DFT results

Formula, Space group, Case, Method, Seebeck coefficient at 900 K (doping 1e+18 per cm³) [μV/K], Seebeck coefficient at 900 K (doping 1e+19 per cm³) [μV/K], Seebeck coefficient at 900 K (doping 1e+20 per cm³) [μV/K], Seebeck coefficient at 900 K (doping 1e+21 per cm³) [μV/K]
Rb₂ZnH₄, Pnma, holes, r²SCAN + SOC, 786, 587, 389, 193
gamma-GeSe, P63mc, electrons, HSE06 + SOC, -100, -137, -238, -114